Computed values

formula  symmetry  system  functional  result  observed
silver(I) hexafluoroantimonate  R-3  at a pressure of 12 GPa  DFT (PBEsol)  ρ 5.900 g cm⁻³; mean nearest-neighbour distance 1.944 angstrom; smallest first-neighbour distance of fluorine 1.890 angstrom; longest center-to-vertex distance in the F coordination polyhedron 1.890 angstrom  AgSbF6 (KSbF6 type, cubic, Ia-3) at ambient pressure: density = 4.75 g/cm³ (pycnometry)
Pt₄Se₇S  P3m1  -  r²SCAN+D3(BJ)  ρ 9.089 g cm⁻³; mean nearest-neighbour distance 2.474 angstrom; a 7.407 angstrom; cell parameter along the c axis 5.249 angstrom; avg. distance from S to its 3 NNs 2.412 angstrom; avg. distance from Se to its 3 NNs 2.509 angstrom  -
PdPt5Ge3  Amm2  -  r2SCAN meta-GGA  ρ 15.55 g cm⁻³; mean nearest-neighbour distance 2.499 angstrom; a 3.634 angstrom; lattice constant b 11.55 angstrom; cell parameter along the c axis 6.611 angstrom; avg. distance from Pt to its 10 NNs 2.774 angstrom  -
A15 Mo₃Ga  -  -  DFT (PBEsol)  ρ 10.01 g cm⁻³; mean nearest-neighbour distance 2.529 angstrom; a 4.914 angstrom; average Ga-site bond length (12 nearest neighbors) 2.747 angstrom  a = 4.94 Å (A15)
BeCu₂SnSeS₃  P1  -  HSE06 hybrid DFT  ρ 4.617 g cm⁻³; mean nearest-neighbour distance 2.224 angstrom; a 5.396 angstrom; lattice constant b 5.425 angstrom; cell parameter along the c axis 6.501 angstrom; avg. distance from Se to its 4 NNs 2.418 angstrom  -
AgZn₂InSe₄  I-42m  -  r2SCAN meta-GGA  ρ 5.501 g cm⁻³; mean nearest-neighbour distance 2.508 angstrom; a 5.864 angstrom; cell parameter along the c axis 11.75 angstrom; average Se-site bond length (4 nearest neighbors) 2.543 angstrom  -
Mg₂ZnCdSe₄  Cm  -  r2SCAN meta-GGA  ρ 4.333 g cm⁻³; mean nearest-neighbour distance 2.524 angstrom; a 13.92 angstrom; lattice constant b 4.183 angstrom; cell parameter along the c axis 7.249 angstrom; ∠(a, c) of the conventional cell 100.0 °  -
Cs₂KAuF₆  Fm-3m  -  r2SCAN meta-GGA  ρ 5.126 g cm⁻³; mean nearest-neighbour distance 2.395 angstrom; a 9.275 angstrom; average Au-site bond length (6 nearest neighbors) 2.123 angstrom  -
BeCu₂SnSe₃S  P1  -  HSE06 hybrid DFT  ρ 5.200 g cm⁻³; mean nearest-neighbour distance 2.257 angstrom; a 5.538 angstrom; lattice constant b 5.566 angstrom; cell parameter along the c axis 6.673 angstrom; avg. distance from Se to its 4 NNs 2.424 angstrom  -
Sn₅GeS₂Se₂Te₂  Cm  -  DFT (PBEsol)  ρ 6.042 g cm⁻³; mean nearest-neighbour distance 2.824 angstrom; a 21.66 angstrom; lattice constant b 4.191 angstrom; cell parameter along the c axis 7.354 angstrom; ∠(a, c) of the conventional cell 109.7 °  -
AgAsF₄  P4/mmm  -  r2SCAN meta-GGA  ρ 5.473 g cm⁻³; mean nearest-neighbour distance 2.251 angstrom; a 3.653 angstrom; cell parameter along the c axis 5.884 angstrom; average As-site bond length (8 nearest neighbors) 2.200 angstrom  -
Li₂NiO₂  R-3m  -  DFT (PBEsol)  ρ 3.389 g cm⁻³; mean nearest-neighbour distance 1.903 angstrom; a 3.027 angstrom; average Li-site bond length (12 nearest neighbors) 2.595 angstrom  -
NaScCuAgCl₆  R3  -  HSE06 hybrid DFT  ρ 3.142 g cm⁻³; mean nearest-neighbour distance 2.440 angstrom; a 6.697 angstrom; cell parameter along the c axis 18.45 angstrom; avg. distance from Ag to its 6 NNs 2.836 angstrom; avg. distance from Cu to its 6 NNs 2.936 angstrom  -
B₂CTe  I-42d  -  r2SCAN meta-GGA  ρ 5.808 g cm⁻³; mean nearest-neighbour distance 1.855 angstrom; a 4.586 angstrom; cell parameter along the c axis 8.768 angstrom; average Te-site bond length (4 nearest neighbors) 2.295 angstrom  -
Mn₄Ni₄BiSb₃  P-43m  -  DFT (PBEsol)  ρ 8.503 g cm⁻³; mean nearest-neighbour distance 2.520 angstrom; a 5.857 angstrom; average Ni-site bond length (8 nearest neighbors) 2.536 angstrom  -
Cr7Ge  Pm-3  +1% biaxial strain in the (001) plane  r2SCAN meta-GGA  ρ 7.666 g cm⁻³; mean nearest-neighbour distance 2.313 angstrom; smallest first-neighbour distance of chromium 2.221 angstrom; longest center-to-vertex distance in the Cr coordination polyhedron 2.800 angstrom; strain perpendicular to the (001) plane -0.545 %  -
SrTaN2  R-3m  -  r2SCAN meta-GGA  ρ 9.347 g cm⁻³; mean nearest-neighbour distance 2.282 angstrom; a 3.221 angstrom; cell parameter along the c axis 17.59 angstrom; average Sr-site bond length (6 nearest neighbors) 2.583 angstrom  -
B₄N₂PAs  Pmm2  -  r2SCAN meta-GGA  ρ 4.031 g cm⁻³; mean nearest-neighbour distance 1.758 angstrom; a 2.946 angstrom; lattice constant b 5.891 angstrom; cell parameter along the c axis 4.205 angstrom; mean first-shell distance at the B site 1.797 angstrom  -
aluminium  R-3m  -  DFT (PBEsol)  ρ 2.770 g cm⁻³; mean nearest-neighbour distance 2.831 angstrom; a 2.846 angstrom; cell parameter along the c axis 6.917 angstrom; mean first-shell distance at the Al site 2.836 angstrom  Al (phase not stated): density = 2.7 g/cm³ (293 K, cubic)
TiW₂Mo₂C₅  P3m1  -  r2SCAN meta-GGA  ρ 10.63 g cm⁻³; mean nearest-neighbour distance 2.179 angstrom; a 2.926 angstrom; cell parameter along the c axis 14.06 angstrom; average Ti-site bond length (6 nearest neighbors) 2.228 angstrom  -
Ca₃Mg  P6₃/mmc  -  DFT (PBEsol)  ρ 1.712 g cm⁻³; mean nearest-neighbour distance 3.611 angstrom; a 7.358 angstrom; cell parameter along the c axis 5.979 angstrom; avg. distance from Mg to its 12 NNs 3.660 angstrom; avg. distance from Ca to its 12 NNs 3.677 angstrom  -
RbZn₅  P6/mmm  -  r2SCAN meta-GGA  ρ 5.692 g cm⁻³; mean nearest-neighbour distance 2.781 angstrom; a 5.766 angstrom; cell parameter along the c axis 4.178 angstrom; mean first-shell distance at the Zn site 2.742 angstrom  -
Hf₃TaPt₈  Immm  -  r2SCAN meta-GGA  ρ 18.64 g cm⁻³; mean nearest-neighbour distance 2.757 angstrom; a 4.843 angstrom; lattice constant b 8.627 angstrom; cell parameter along the c axis 9.712 angstrom; avg. distance from Hf to its 10 NNs 2.828 angstrom  -
Pt₅Ga  C2/m  -  r2SCAN meta-GGA  ρ 19.14 g cm⁻³; mean nearest-neighbour distance 2.680 angstrom; a 11.98 angstrom; lattice constant b 2.822 angstrom; cell parameter along the c axis 5.553 angstrom; ∠(a, c) of the conventional cell 105.1 °  -